Simulation summary

We ran a dielectric-dependent hybrid+SOC on a β-Ga2O3/β-AlIn0.5Ga0.5O3 heterostructure grown on β-Ga2O3(010) (remark: this method failed a lab check: barrier for holes) and found that its VBM of β-Ga2O3 relative to β-AlIn0.5Ga0.5O3 is 0.0365 eV.
When a SrZr0.25Sn0.75O3/SrHfO3 heterostructure grown on Ba0.5Ca0.5Hf0.75Ge0.25O3(001) is calculated with a dielectric-dependent hybrid+SOC, the VBM of SrZr0.25Sn0.75O3 relative to SrHfO3 is -0.179 eV, the theoretical energy gap of SrZr0.25Sn0.75O3 is 5.49 eV and the theoretical energy gap of SrHfO3 is 6.32 eV.
When a KTa0.25Sb0.75O3/KTa0.5Sb0.5O3 heterostructure grown on KTa0.75Sb0.25O3(001) is calculated with a dielectric-dependent hybrid+SOC, the VBM of KTa0.25Sb0.75O3 relative to KTa0.5Sb0.5O3 is 0.0694 eV, the theoretical energy gap of KTa0.25Sb0.75O3 is 3.03 eV and the theoretical energy gap of KTa0.5Sb0.5O3 is 5.00 eV.
When an AlN/AlGaN (50% Al) heterostructure grown on AlN(0001) is calculated with HSE06+SOC (remark: this method failed a lab check: barrier for holes), the VBM of AlN relative to Al0.5Ga0.5N is -0.447 eV.
We ran a dielectric-dependent hybrid+SOC on a β-Al1.25In0.25Ga0.5O3/β-(Al0.125Ga0.875)2O3 heterostructure grown on β-Ga2O3(001) (remark: this method failed a lab check: barrier for holes) and found that its VBM of β-Al1.25In0.25Ga0.5O3 relative to β-(Al0.125Ga0.875)2O3 is -0.219 eV.
We ran a dielectric-dependent hybrid+SOC on a La0.5Y0.5ScO3/SrZr0.5Hf0.5O3 heterostructure grown on La0.5Y0.5ScO3(001) and found that its VBM of La0.5Y0.5ScO3 relative to SrZr0.5Hf0.5O3 is 0.543 eV, its theoretical energy gap of La0.5Y0.5ScO3 is 6.31 eV and its theoretical energy gap of SrZr0.5Hf0.5O3 is 6.09 eV.
We ran HSE06+SOC on a GaAsP (12.5% P)/SiGe (87.5% Ge) heterostructure grown on GaAs0.25P0.75(110) and found that its VBM of GaAs0.875P0.125 relative to Si0.125Ge0.875 is -0.559 eV, its theoretical energy gap of GaAs0.875P0.125 is 1.48 eV and its theoretical energy gap of Si0.125Ge0.875 is 0.561 eV.
When a BaTiO3/KTaO3 heterostructure grown on BaTiO3(001) is calculated with a dielectric-dependent hybrid+SOC, the VBM of BaTiO3 relative to KTaO3 is 0.413 eV, the theoretical energy gap of BaTiO3 is 3.19 eV and the theoretical energy gap of KTaO3 is 3.77 eV.